First-principles data

When HfSnSeTe3 [Pm] is calculated with rVV10, the compression modulus is 26 GPa.
When Mg6Pd2AlGa [Pmm2] (+1% uniaxial strain along [010], other dimensions held) is calculated with HSE12s (remark: doubtful), the strain energy is 0.517 meV atom⁻¹.
We ran PBEsol+U on cubic perovskite SrTiO<sub>3</sub> and found that its calculated lowest direct bandgap is 2.603 eV. In the lab, SrTiO3 (Pm-3m) shows a smallest direct gap of 3.75 eV (cubic perovskite, Γ-Γ).
We ran WC on cubic rubidium indium bismuth bromide Rb2InBiBr6 [Fm-3m, #225] (constrained to the Rb2InBiI6 lattice) and found that its calculated band gap is 1.48 eV.
We ran HSE06 hybrid DFT on Sr2AsF [R-3m] and found that its theoretical density is 4.239 g/cc, its mean distance to the closest neighbouring atom is 2.977 Å, its lattice constant a is 4.405 Å, its lattice parameter c is 18.83 Å and its average distance from the F site to its 6 nearest neighbors is 2.965 Å.
We ran HSE06+D3 on C4H5N3O5 [P-1] and found that its calculated band gap is 3.76 eV.
When In7NAs6 [R3m] (+1.6% biaxial strain in the (0001) plane) is calculated with HSE06 hybrid DFT, the calculated band gap is 0.00 eV.
When MgZn<sub>3</sub>S<sub>2</sub>Se<sub>2</sub> [R3m] is calculated with GGA-PBEsol, the theoretical density is 4.243 g/cc, the mean distance to the closest neighbouring atom is 2.376 Å, the lattice constant a is 3.938 Å, the lattice parameter c is 38.68 Å and the average distance from the Zn site to its 4 nearest neighbors is 2.399 Å.
When Pb<sub>2</sub>BiTaO<sub>6</sub> [P4/mmm] (P = 2 GPa) is calculated with r2SCAN meta-GGA, the density of states N(E) averaged over approximately E<sub>F</sub> ± 0.2 eV is 0.170 states/eV per atom.
When NaTbO<sub>2</sub> [Imma] is calculated with TASK, the magnetic moment per atom is 1.50 μ_B/atom.
We ran rev-vdW-DF2 on WMo<sub>2</sub>Te<sub>6</sub> [C2/m] (remark: doubtful: it includes the strain energy of another functional's geometry) and found that its heat of formation is -0.03 eV/atom.
We ran GFN1-xTB (tight binding) on HfZrMo2S4Se4 [C2/m] (remark: doubtful: it relaxed to a cell whose proportions differ from the given one's by over 8%) and found that its volume per atom is 21.4 Å3/atom.
When Sc<sub>2</sub>AlN<sub>3</sub> [Cmc2<sub>1</sub>] is calculated with GGA-PBEsol, the volume per atom is 12.1 Å3/atom.
We ran HSE06 hybrid DFT on AlGaTe<sub>2</sub> [P4/nmm] (-1.5% equibiaxial strain in (001), other strain components zero) (remark: doubtful: the k-mesh, or the interpolation on it, may be too coarse) and found that its density of states N(E) averaged over approximately E<sub>F</sub> ± 0.2 eV is 0.374 states/eV per atom.
When Ti<sub>4</sub>Ni<sub>4</sub>GeSi<sub>3</sub> [Pm] is calculated with DFT-LDA, the density of states N(E) averaged over approximately E<sub>F</sub> ± 0.4 eV is 0.536 states/eV per atom.
When FePt<sub>3</sub>Ni<sub>2</sub> [P-1] (ordered C2/m structure) is calculated with GGA-PBEsol, the density of states N(E) averaged over approximately E<sub>F</sub> ± 0.4 eV is 1.095 states/eV per atom, the spin polarization around the Fermi energy is -39.58 % and the maximum local spin moment is 2.983 Bohr magnetons.
When SrCa<sub>3</sub>Cu<sub>4</sub> [P3m1] (under uniaxial strain of -1% in the [1-100] direction) is calculated with DFT-LDA, the density of states N(E) averaged over approximately E<sub>F</sub> ± 0.2 eV is 0.530 states/eV per atom.
We ran GGA-PBEsol on MgCd<sub>3</sub>S<sub>3</sub>Se [Pmmm] (biaxially strained by +0.75% in the (100) plane) and found that its density of states N(E) averaged over approximately E<sub>F</sub> ± 0.2 eV is 0.078 states/eV per atom, its strain energy is 0.816 meV atom⁻¹ and its mean in-plane stress (negative in compression) is 1.020 GPa.
When Fe<sub>5</sub>Co<sub>2</sub>Pd [I-4m2] is calculated with GGA-PBEsol, the lattice constant a is 3.995 Å, the lattice parameter c is 11.73 Å, the theoretical density is 8.931 g/cc, the mean distance to the closest neighbouring atom is 2.446 Å, the shortest bond length from Pd to its first coordination sphere is 2.515 Å and the distance from Pd to its farthest first-shell neighbor is 2.939 Å.
When Sr2Ca2SiGe [Imma] is calculated with GGA-PBEsol, the volume per atom is 30.5 Å3/atom.
We ran r2SCAN+D3(BJ) on C<sub>3</sub>H<sub>3</sub>BrN<sub>2</sub>O<sub>3</sub> [P2<sub>1</sub>/m] (biaxially strained by +0.5% in the (001) plane) (remark: doubtful) and found that its hole effective mass m<sub>h</sub>* harmonically averaged over directions is 2.839 m₀.
When CuAu-ordered CuGaS2 [P-4m2] is calculated with MS0, the heat of formation is -0.58 eV/atom.
When B2Al5P7 [R3m] (at 8 GPa) is calculated with r2SCAN meta-GGA, the lattice constant a is 3.590 Å, the lattice parameter c is 63.15 Å, the theoretical density is 2.638 g/cc, the mean distance to the closest neighbouring atom is 2.154 Å, the shortest bond length from P to its first coordination sphere is 1.944 Å and the distance from P to its farthest first-shell neighbor is 2.314 Å.
When TaV<sub>5</sub>Nb [P-1] (P = 5 GPa) is calculated with r2SCAN meta-GGA, the lattice constant a is 5.320 Å, the cell length b is 6.796 Å, the lattice parameter c is 6.853 Å, the theoretical density is 8.746 g/cc, the mean distance to the closest neighbouring atom is 2.534 Å and the shortest bond length from V to its first coordination sphere is 2.479 Å.
When Co<sub>3</sub>Cu [P-6m2] (biaxially strained by -1.6% in the (0001) plane) is calculated with GGA-PBEsol, the strain perpendicular to the (0001) plane is 1.034 %.
We ran HSE06+D3 on C2H8FN4O4P [Cc] (-1.5% uniaxial strain along [001], other dimensions held) and found that its CBM effective mass is 3.16 m₀.
When Hg<sub>2</sub>SnGeSb<sub>3</sub>P [P1] is calculated with PET-MAD-S 1.6 (machine-learned potential), the compression modulus is 47 GPa.
We ran r2SCAN+SOC on ScTa<sub>5</sub> [Cm] (P = 1 GPa) and found that its density of states N(E) averaged over approximately E<sub>F</sub> ± 0.2 eV is 0.977 states/eV per atom.
When FeRu<sub>5</sub>Si<sub>4</sub> [P4/mmm] is calculated with GGA-PBEsol (remark: not the ground state), the magnetic moment per atom is 0.38 μ_B/atom.
We ran r2SCAN meta-GGA on MnCoBi<sub>3</sub> [Cmmm] ([001]–[010] shear strain: +3.6%) and found that its magnetic moment per atom is 0.88 μ_B/atom.
We ran BEEF-vdW on TaTi2Se6 [C2/m] (-3.6% biaxial strain in the (001) plane) and found that its density of states N(E) averaged over approximately E<sub>F</sub> ± 0.2 eV is 0.464 states/eV per atom, its strain energy is 11.14 meV atom⁻¹ and its mean in-plane stress (negative in compression) is -1.954 GPa.
When Zr<sub>3</sub>AlC [Pm-3m] (biaxially strained by +1% in the (001) plane) is calculated with WC, the density of states N(E) averaged over approximately E<sub>F</sub> ± 0.2 eV is 0.478 states/eV per atom.